| Compound | System | Theory | Transition-state interatomic distance of the Ge–Si bond made in the reaction [Å] | Transition-state interatomic distance of the Cl–Si bond made in the reaction [Å] | TS bond length of the Ge–Cl bond that is cleaved [Å] | Lower bound on the size of the imaginary frequency along the reaction coordinate at the TS [cm⁻¹] |
|---|---|---|---|---|---|---|
| otherwise H-covered Si(110) | reaction GeCl4(g) → GeCl3* + Cl* (dissociative adsorption) at two top atoms that face each other across a trough (bare Si and bare Si), 1.25 nm² cell | r2SCAN+rVV10 | 4.09 | 2.73 | 2.24 | 80 |